Calculated properties

N_O near the a-HfO2/a-InGa3Zn2O8 interface, at a depth of 1.1 Å in amorphous HfO2 from interface 1, 3-fold coordinated by Hf by TASK (remark: one site in one model; a metastable level in HSE06; includes a wider rearrangement of the stack; not converged with the cell's size; the same calculation in HSE06 missed its lab check) → Fermi level above the amorphous InGa3Zn2O8 VBM at which charge states +4 and +3 have equal formation energy 1.72 eV, Fermi level above the amorphous InGa3Zn2O8 VBM at which charge states +3 and +2 have equal formation energy 1.99 eV, Fermi level above the amorphous InGa3Zn2O8 VBM at which charge states +2 and +1 have equal formation energy 1.26 eV, Fermi level above the amorphous InGa3Zn2O8 VBM at which charge states +1 and 0 have equal formation energy 1.68 eV